α-cristobalite SiO2(101) with 4.9 single silanols per nm², Mg atom (in C16H36MgN4; bonded to 2 N, and to 2 O of the surface) of reacted bis(N,N'-diisopropylacetamidinato)magnesium (turned into C16H36MgN4 (with H2 from the slab, on O)), coverage 0.61 per nm² by PBEsol ΔSCF on r2SCAN+rVV10 geometries (remark: its lab check passed, but had no case like this; its calibration, in a metal, may not carry over; other products may be lower) → binding energy E_b of the magnesium 2p3/2 level with respect to the vacuum level of the surface without adsorbates (calibrated to one measured line) 55.56 eV